Within r2SCAN+rVV10 with HSE06 band edges, a PtSn (101̄1) (P6₃/mmc)/lanthanum niobate (221̄) (C2/c) Schottky contact (remark: this method failed a lab check: a barrier's change between two metals on one substrate) is found to have an electron Schottky barrier of 1.69 eV and a hole Schottky barrier of 3.57 eV.
Within dielectric-dependent PBE0, a film of amorphous niobium pentoxide on 4H-SiC (remark: a learned potential made the glass) is found to have a computed gate dielectric bandgap of 5.268 eV.
Cr₃V deposited on amorphous zirconia was studied in r2SCAN with HSE06 band edges (remark: a learned potential made the glass; doubtful), where its hole Schottky barrier equals 3.947 eV.
Pd₅B₂ (100) (C2/c) on Ga₂AsP (100) (P4̄m2) [zincblende (110)] was studied in r2SCAN+rVV10, where its minimum distance across the interface d_min equals 2.32 Å and its interface dipole Δ equals -0.35 eV.
Within r²SCAN, 3C-SiC (110) with an yttrium arsenide overlayer is found to have an interfacial energy σ of 2.83 J/m².
the interface of In₀.₁₈₇₅Al₀.₂₅Ga₀.₅₆₂₅As with indium phosphide grown on InP(001) was studied in HSE06+SOC, where its conduction band discontinuity ΔEc (positive if higher in the second layer) equals -0.064 eV, its valence band discontinuity ΔEv (positive if higher in the first layer) equals 0.429 eV, its computed Eg(first layer) equals 1.019 eV and its computed Eg(second layer) equals 1.384 eV.
Within r2SCAN+rVV10 with HSE06 band edges, CuPd (110)/tantalum pentoxide (111) is found to have an electron Schottky barrier of 1.35 eV.
PdP₂O₆ (210) (Pmna) on GST (0001) (P3̄m1) was studied in r2SCAN+rVV10, where its work of separation equals 0.67 J/m², its minimum distance across the interface d_min equals 2.55 Å and its interface dipole Δ equals 2.67 eV.
Within r2SCAN+rVV10, tantalum nitride (101̄0) (P6̄m2) on Nb₃Pt (110) (Pm3̄n) is found to have a work of separation of 3.98 J/m², a minimum distance across the interface d_min of 2.01 Å and a contact potential difference V_CPD of 1.32 eV.
Within r2SCAN+rVV10 with HSE06 band edges, barium molybdate (101) (I4₁/a) covered by titanium dioxide (101) (P4₂/mnm) is found to have a valence band discontinuity ΔEv (positive if higher in the film) of 1.37 eV and a conduction band discontinuity ΔEc (positive if higher in the film) of -0.78 eV.
AuAl2 on 3C-SiC(110) was studied in r²SCAN, where its interfacial energy σ equals 1.91 J/m².
silver (001)/ditungsten carbide (101) was studied in r2SCAN+rVV10, where its work of separation equals 2.67 J/m², its work of adhesion (limited to the metal's work of cohesion) equals 2.59 J/m², its angle of contact equals 0 deg and its film–substrate separation equals 1.93 Å.
Within r2SCAN+rVV10, NdHg (100) (Pm3̄m) on Cu₂ZnSiTe₄ (001) (I4̄2m) (remark: this method failed a lab check: work of separation) is found to have a work of separation of 2.33 J/m².
Within r2SCAN+rVV10, nickel monoaluminide (110)/calcium tungstate (112) is found to have a film–substrate separation of 1.66 Å.
Within r2SCAN+rVV10, tin dioxide (100) (P4₂/mnm) on ZrGeTe₄ (010) (Cmc2₁) is found to have a work of separation of 0.25 J/m², a minimum distance across the interface d_min of 2.69 Å and an interface dipole Δ of 1.21 eV.
Within r2SCAN+rVV10, carbon (111) (Fd3̄m) on tin diselenide (0001) (P3̄m1) is found to have a minimum distance across the interface d_min of 2.05 Å.
Within r2SCAN+rVV10, Fd-3m La2Hf2O7(110) on Fm-3m LaP(100) is found to have a work of separation of 0.65 J/m², a minimum distance across the interface d_min of 2.31 Å and an interface dipole Δ of -0.34 eV.
Within HSE06+SOC, the interface of In₀.₇₅Ga₀.₂₅As₀.₅₆₂₅P₀.₄₃₇₅ with In₀.₇₅Al₀.₂₅P grown on GaAs₀.₅₆₂₅Sb₀.₄₃₇₅(110) is found to have a conduction band discontinuity ΔEc (positive if higher in the second layer) of 0.444 eV, a valence band discontinuity ΔEv (positive if higher in the first layer) of 0.411 eV, a computed Eg(first layer) of 0.917 eV and a computed Eg(second layer) of 1.772 eV.
calcium stannate (011̄2) (R3̄) on RbSmO₂ (0001) (R3̄m) was studied in r2SCAN+rVV10, where its work of separation equals 0.26 J/m², its minimum distance across the interface d_min equals 3.13 Å and its interface dipole Δ equals 0.88 eV.
Fm-3m KF(100) on Pmc21 AlGaN2(100) [wurtzite (11-20)] was studied in r2SCAN+rVV10 with HSE06 band edges, where its valence band discontinuity ΔEv (positive if higher in the film) equals -6.31 eV and its conduction band discontinuity ΔEc (positive if higher in the film) equals -2.30 eV.
monolayer BiOI on IrO2(110) was studied in r2SCAN+rVV10 (remark: the sheet didn't stay whole), where its energy per unit area to separate the interface into unrelaxed slabs equals 0.709 J/m², its vertical separation dz at the interface equals 2.052 Å, its WF of the contact equals 6.001 eV and its vacuum level with the sheet relative to that without it equals -1.216 eV.
lead (001)/niobium monoboride (010) was studied in r2SCAN+rVV10, where its work of separation equals 2.59 J/m², its work of adhesion (limited to the metal's work of cohesion) equals 0.93 J/m², its angle of contact equals 0 deg and its film–substrate separation equals 2.16 Å.
Within r2SCAN+rVV10, iridium oxide (100) (P4₂/mnm) on YAg (110) (Pm3̄m) is found to have a work of separation of 4.41 J/m², a minimum distance across the interface d_min of 2.06 Å and a contact potential difference V_CPD of 2.71 eV.
Within HSE06+SOC, the interface of In₀.₈₇₅Ga₀.₁₂₅As with Al₀.₂₅Ga₀.₇₅As₀.₁₈₇₅Sb₀.₈₁₂₅ grown on GaSb(001) is found to have a conduction band discontinuity ΔEc (positive if higher in the second layer) of 0.882 eV, a valence band discontinuity ΔEv (positive if higher in the first layer) of -0.378 eV, a computed Eg(first layer) of 0.218 eV and a computed Eg(second layer) of 0.723 eV.
MgPdF₆ (011̄2) (R3̄) covered by KAgO (101) (I4/mmm) was studied in r2SCAN+rVV10 with HSE06 band edges, where its valence band discontinuity ΔEv (positive if higher in the film) equals 2.74 eV and its conduction band discontinuity ΔEc (positive if higher in the film) equals 1.47 eV.
P3121 Se(10-10) on P4/nmm LaSF(001) was studied in r2SCAN+rVV10 with HSE06 band edges, where its valence band discontinuity ΔEv (positive if higher in the film) equals 1.64 eV and its conduction band discontinuity ΔEc (positive if higher in the film) equals 0.86 eV.
Within r2SCAN+rVV10, R-3m Sr3V2O8(0001) on P4/ncc Sr3SiO5(110) is found to have a work of separation of 1.28 J/m², a minimum distance across the interface d_min of 2.28 Å and an interface dipole Δ of -0.25 eV.
Within r2SCAN+rVV10 with HSE06 band edges, hafnium silicate (101) (I4₁/amd) covered by silver aluminum sulfide (110) (I4̄2d) is found to have a valence band discontinuity ΔEv (positive if higher in the film) of 2.25 eV and a conduction band discontinuity ΔEc (positive if higher in the film) of -1.85 eV.
Within r2SCAN+rVV10 with HSE06 band edges, iridium (001)/tetragonal zirconia-structured hafnium oxide (101) is found to have an electron Schottky barrier of 3.13 eV.
TiW (100) (Fd3̄m) [bcc (100)] on scandium nitride (100) (Fm3̄m) was studied in r2SCAN+rVV10 (remark: this method failed a lab check: work of separation), where its work of separation equals 3.92 J/m².
zinc oxide (0001) with a HfSn overlayer was studied in r²SCAN, where its interfacial energy σ equals -2.70 J/m².
SrZn₂P₂ (101̄1) (P3̄m1) covered by magnesium silicon nitride (100) (Pna2₁) was studied in r2SCAN+rVV10 with HSE06 band edges, where its valence band discontinuity ΔEv (positive if higher in the film) equals -2.43 eV and its conduction band discontinuity ΔEc (positive if higher in the film) equals 1.71 eV.